Compound & Space group & Case & Theory & Remark & Result & expt. \\
\hline
tetragonal Pb₃SiO₅ & I4/mcm & - & r²SCAN & doubtful & directionally averaged hole effective mass (harmonic mean) 0.679 m0 & - \\
hexagonal NiZr₂SbP & P6₃/mmc & biaxially strained by +1.2% in the (0001) plane & r²SCAN & - & electronic DOS in a window of about ±0.2 eV centered on the Fermi energy 0.526 states/eV per atom; strain energy E_s 2.118 meV/atom; mean in-plane normal stress in the tension-positive convention 1.858 GPa & - \\
monoclinic Mg₂Sr₃P₄ & C2/m & - & r²SCAN & - & shortest Sr–neighbor distance in the first coordination shell 3.079 Å; d_max from Sr to its first coordination shell 3.649 Å & - \\
tetragonal PbCu₇ & I4/mmm & - & HISS & doubtful: it relaxed to a cell whose proportions differ from the given one's by over 8% & electronic DOS in a window of about ±0.2 eV centered on the Fermi energy 0.214 states/eV per atom; isotropic shear modulus μ (Hill approximation) 18.71 GPa; aggregate Young's modulus Y (VRH) 53.00 GPa; C11 143.7 GPa; C12 69.48 GPa; C13 105.0 GPa & - \\
tetragonal tungstia & P4/ncc & +1.2% strain applied along the [100] axis & PBEsol & doubtful & electron effective mass m* 0.24 m0 & unstrained WO3 (P21/c): electron mass = 0.9 m_e (298 K, approximate value) \\
CsPtF6 & R-3m & -2% uniaxial strain along [1-100] & r²SCAN & - & V/N 17.9 A^3/atom & - \\
Sc4AlSiNO8 & P21/c & - & MACE-MPA-0 (machine-learned potential) & - & isotropic shear modulus μ (Hill approximation) 66.08 GPa; aggregate Young's modulus Y (VRH) 171.9 GPa; Poisson's ratio (Hill) 0.301; aggregate compressional wave velocity V_P 8.082 km s⁻¹; transverse sound velocity v_t of the polycrystalline aggregate 4.313 km s⁻¹; Debye temperature derived from elastic moduli 631.1 K & - \\
Li2BaGeS3Se & Cm & - & HSE06 & - & calculated E_g 2.99 eV & - \\